DFT results

HSE03 run on SnPt2STe3Se2 (space group Cm) (remark: doubtful: it includes the strain energy of another functional's geometry) finished: energy of mixing from SnPt2SSe5 and SnPt2STe5 in the Cm structure = 25.88 meV/atom